formula	theory	remark	E_ads (negative if bound) [eV]	energy of formation from HF(g), SiH4(g), HI(g) and H2(g) [eV]
adsorbed SiF3I on Si–Ti-terminated C54-TiSi2(131) (lattice constants ordered a < b < c)	optB88-vdW//rev-vdW-DF2	the same calculation in rev-vdW-DF2 missed its lab check	-0.96	-5.56